DFT results

Cd₂Zn₂Se₂TeS [P3m1, no. 156] | Stillinger-Weber (force field) (remark: without LO-TO splitting) | highest optical phonon frequency at Γ: 416 cm^-1
AuCu3-type ScIn₃ [Pm3̄m, no. 221] | MACE-MPA-0 (machine-learned potential) (remark: without LO-TO splitting) | highest optical phonon frequency at Γ: 178 cm^-1